Simulation summary

HgRb₂Se₂ (C2/m) (in the Cs₂HgSe₂ lattice) was studied in optPBE-vdW (remark: doubtful: a control may not isolate what it is meant to, or may not be quite as described), where its calculated direct band gap equals 1.313 eV.
Within MACE-MPA-0 (machine-learned potential), AlInPSb (Pm) is found to have a bulk elastic modulus of 58 GPa.
Within AM05, Al₂CaHg₂Mg (P3̄m1) (remark: doubtful: it includes the strain energy of another functional's geometry) is found to have an E_f of -0.3 eV per atom.
Within PET-OMAD-S (machine-learned potential), PtCuAsO (P4/nmm) is found to have a G_VRH of 21.71 GPa, a VRH-averaged elastic modulus E of 60.20 GPa, a c11 of 170.1 GPa, a c12 of 107.3 GPa, a c13 of 61.20 GPa and a c33 of 83.23 GPa.
BaNiSn₃ (I4mm) was studied in PBEsol+DMFT, where its largest screened d-shell local moment in the paramagnetic phase equals 0.048 μ_B, its largest instantaneous d-shell magnetic moment equals 0.943 μ_B and its quasiparticle mass enhancement 1/Z equals 1.098.
Within HSE06, Br₃Cs₂Tl (Immm) is found to have a unit-cell parameter a of 5.035 Å, a length of lattice vector b of 7.174 Å, a c of 15.17 Å, a ρ_calc of 4.304 g/cm³ and an average nearest-neighbor distance of 3.504 Å.
ordered AlP₀.₅As₀.₅ (R3m) (-2.4% equibiaxial strain in (101̄0), other strain components zero) was studied in G0W0+BSE, where its RI at 589 nm (incl. excitons) equals 3.140.
Within GGA-PBEsol, As₃CdCsMg₃ (Pmm2) is found to have an electron band mass of 0.34 m0.
CFe₂NiZn (P4/mmm) was studied in AM05, where its average DOS within approximately ±0.2 eV of the Fermi level equals 0.819 states/eV per atom, its spin polarization around the Fermi energy equals -30.47 % and its largest local spin magnetic moment μ_spin equals 1.259 μ_B.
Within DD-RSH-CAM, GaO₆Y₃ (Cmc2₁) (under an applied pressure of 5 GPa) is found to have an absorption edge at α = 10 μm⁻¹ of 7.608 eV, a reflectance at 589 nm of 8.720 %, a refractive index at 589 nm of 1.838, an extinction coefficient at 589 nm of 0.000, a refractive index at 193 nm of 2.089 and an extinction coefficient at 193 nm of 0.000.
AlSc4N5 (I4/m) was studied in PET-MAD-S 1.6 (machine-learned potential), where its softest optical mode frequency at q = 0 (negative if unstable) equals 76.57 cm^-1.
Within HSE06, I₆K₂PbSr (Fm3̄m) is found to have a calculated E_gap of 3.9 eV.
Within HSE06, Ag2HgSiSe3Te (Cm) (remark: doubtful) is found to have a calculated direct band gap of 0.826 eV.
Within LDA, CrNiAl2 (P4/mmm) is found to have a total magnetic moment per atom of 0.5 μB per atom.
Within GGA-PBEsol, AlAu₂GaTi₂ (P4̄m2) is found to have a V/N of 18 A^3/atom.
Within HSE06, AgTl₅ (P4/mmm) is found to have an average DOS within approximately ±0.2 eV of the Fermi level of 0.442 states/eV per atom.
Within LDA, CsNa2As (Fm-3m) is found to have a bulk elastic modulus of 24 GPa.
RhZr (Cmmm) was studied in RPA@r2SCAN, where its E_f equals -0.8 eV per atom.
Within GGA-PBEsol, AlC₃Hf₄ (P6₃/mmc) (under biaxial strain of -1% in the (112̄0) plane) is found to have a calculated E_gap of 0.0 eV.
Within GW (G₀W₀@r2SCAN), K2CuC2O6 (Fdd2) (at 9 GPa) is found to have a calculated E_gap of 4.7 eV.
Within HSE06, Lu₄S₄Te₃ (C2/m) is found to have a calculated direct band gap of 2.090 eV.
Within SOGGA, Ag4SnGeS6 (Cm) (at 8 GPa) is found to have a V/N of 18 A^3/atom.
Co₈Pt (I4/mmm) was studied in r2SCAN+rVV10, where its total magnetic moment per atom equals 1.7 μB per atom.
β-OPb (Pbcm) (+3.6% equibiaxial strain in (100), other strain components zero) was studied in r2SCAN+rVV10, where its calculated E_gap equals 2.4 eV. Experiment gives unstrained OPb (massicot, Pbcm) a band gap of 2.8 eV.